Compound & Symmetry & System & Functional & Remark & Result & experiment \\
\hline
BaGeF$_{6}$ & R$\bar{3}$m, rhombohedral & electrons as charge carriers & r2SCAN+SOC & - & highest power factor over relaxation time (300 K) 3.2 ×10¹⁰ W/(m K² s); highest power factor over relaxation time (600 K) 8.7 ×10¹⁰ W/(m K² s); highest power factor over relaxation time (900 K) 15 ×10¹⁰ W/(m K² s) & - \\
Ba2CaSi4B2O14 & I-42m & - & DFT-r2SCAN & - & static dielectric constant 7.2 & - \\
Ba$_{2}$Bi$_{2}$O$_{2}$S$_{3}$ & C2/m, monoclinic & positive charge carriers (holes) & r2SCAN+SOC & - & highest power factor over relaxation time (300 K) 10 ×10¹⁰ W/(m K² s); highest power factor over relaxation time (600 K) 28 ×10¹⁰ W/(m K² s); highest power factor over relaxation time (900 K) 40 ×10¹⁰ W/(m K² s) & - \\
Ag$_{3}$Sn & I4/mmm, tetragonal & - & DFT-r2SCAN & - & phonon-limited resistivity at 300 K 10.0 μΩ cm & Ag3Sn (Cu3Ti type (oP8), Pmmn): resistivity = 12.5 μΩ cm \\
RuOCl$_{2}$ & Immm, orthorhombic & T/K = 600 & r2SCAN+rVV10 & These force constants put the top of the spectrum at 860 cm⁻¹, where frozen waves give 912, so the fit is doubtful & lattice thermal conductivity (a) 25 W/(m K); lattice thermal conductivity (b) 36 W/(m K); lattice thermal conductivity (c) 1.2 W/(m K) & - \\
Li$_{3}$P$_{7}$ & P2$_{1}$2$_{1}$2$_{1}$, orthorhombic & positive charge carriers (holes) & r2SCAN+SOC & - & Seebeck coefficient at 300 K (doping 1e+18 per cm³) 579 μV/K; Seebeck coefficient at 300 K (doping 1e+19 per cm³) 382 μV/K; Seebeck coefficient at 300 K (doping 1e+20 per cm³) 193 μV/K; Seebeck coefficient at 300 K (doping 1e+21 per cm³) 51 μV/K & - \\
MgCdS2 & P3m1 & electrons & r2SCAN+SOC & - & Seebeck coefficient at 300 K (doping 1e+18 per cm³) -303 μV/K; Seebeck coefficient at 300 K (doping 1e+19 per cm³) -128 μV/K; Seebeck coefficient at 300 K (doping 1e+20 per cm³) -34 μV/K & - \\
ScCrF$_{6}$ & Fm$\bar{3}$m, cubic & - & r2SCAN+U & - & energy above hull 7 meV/atom; density 2.92 g/cm³ & - \\